Computed values

crystal  symmetry  theory  result
CuMgF6  P312  r2SCAN meta-GGA  magnetization 0.13 T
UGeCl6  R-3  r²SCAN+U  magnetization 0.10 T
C12H12CoN10O2  Aea2  r²SCAN+rVV10  magnetization 0.096 T
Rb2CrI4  I4/mmm  r²SCAN+U+rVV10  magnetization 0.16 T; spin polarisation at the Fermi level 100 %